| Compound | Case | Method | Remark | Result |
|---|---|---|---|---|
| NbCl5 on trimethylsilylated α-cristobalite SiO2(101) (2.4 OSiMe3 and 2.4 OH per nm²) | adsorbed as the whole molecule, 0.61 per square nanometre | rev-vdW-DF2//r²SCAN+rVV10 | not checked against measurements; distant slab atoms move, so it may depend on the cell's size; one of several forms of this termination | E_slab+ads − E_slab − E_ads,free -0.59 eV |
| COS on fluorinated α-Al2O3(0001) with 15.3 bridging F/nm² | adsorbed as the whole molecule, 0.73 per square nanometre | HSE06-D3//r²SCAN+rVV10 | not checked against measurements | E_slab+ads − E_slab − E_ads,free -0.25 eV |
| CH2F2 on mono-H-terminated Si(100)-(2×1), both dimer atoms carrying one H each | adsorbed as the whole molecule, 0.85 per square nanometre | ωB97M-V//r²SCAN+rVV10 | not checked against measurements | E_slab+ads − E_slab − E_ads,free -0.25 eV |
| BH2N(C(CH3)(NCH3))(CH3)* on Ru(10-15) | - | r²SCAN+rVV10//rev-vdW-DF2 | the same calculation in rev-vdW-DF2 missed its lab check | chemisorption or physisorption energy (negative if bound) -4.11 eV; formation energy referenced to gas-phase BH3, NH3, CH4 and H2 -0.33 eV |
| SiH2(NHtBu)2 adsorbed on fluorinated monoclinic HfO2(-111), with 18.3 F per nm² | adsorbed as the whole molecule, 0.76 per square nanometre | rev-vdW-DF2//r²SCAN+rVV10 | not checked against measurements; the surface is metastable, as it has a lower form; a bond of the surface opens | E_slab+ads − E_slab − E_ads,free -0.92 eV |
| H2O on the Si-terminated C49-TiSi2(021) surface (a < c < b) | - | RPBE//rev-vdW-DF2 | the same calculation in rev-vdW-DF2 missed its lab check | chemisorption or physisorption energy (negative if bound) 0.00 eV |
| MoO2Cl2 adsorbed on Mo(110) with an Zn precoverage of 14.3 nm⁻² | supercell area of 1.12 nm² | optB88-vdW//rev-vdW-DF2 | the same calculation in rev-vdW-DF2 missed its lab check on clean surfaces | chemisorption or physisorption energy (negative if bound) -1.39 eV |
| octafluorocyclobutane adsorbed on amorphous Si3N4 with 4.3 NH2 and 4.3 NH per nm² | adsorbed as the whole molecule, 0.86 per square nanometre | rev-vdW-DF2//r²SCAN+rVV10 | not checked against measurements; one small patch, and a learned potential made the glass; the surface is metastable, as it has a lower form | E_slab+ads − E_slab − E_ads,free -0.38 eV |